DFT results

Calculations on a Si atom (in a molecule with no bond to the surface; bonded to N and 3 C) of intact adsorbed SiMe3(NMe2) on α-cristobalite SiO2(101) with 4.9 single silanols per nm² (coverage 0.61 per nm²) with HSE06 ΔSCF on r²SCAN+rVV10 geometries (remark: not checked against measurements) yield a Si 2p3/2 core-level shift relative to Si bonded to N and 3 C in gas-phase SiMe3(NMe2) of 0.26 eV.